Computed values

We ran DFT-LDA on cinnabar-type HgSe in P3₂21 and found that its calculated band gap is 0.54 eV. As measured, HgSe (F-43m) has a band gap of 0.0 eV (zero-gap material).
We ran DFT (PBEsol) on Rb₂Sn₂O₃ in R3̄m (+3.6% shear, axes [11̄00] and [0001]) and found that its mean distance to the nearest neighbour is 2.332 Å, its shortest distance from O to its first shell of neighbours is 2.054 Å and its longest distance from O to its first shell of neighbours is 2.061 Å.
When Li3PSe4 in Pmn21 (-2.4% biaxial strain in the (010) plane) is calculated with r2SCAN+D3(BJ) (remark: doubtful), the mean electron effective mass is 0.86 m_e.
When InSeO₃H in P1̄ is calculated with DFT (PBEsol), the onset of strong absorption (10 per μm) is 3.401 eV, the reflectance at 589 nm is 15.95 %, the refractive index at 589 nm is 2.330, the extinction coefficient at 589 nm is 0.000, the refractive index at 193 nm is 1.997 and the extinction coefficient at 193 nm is 1.332.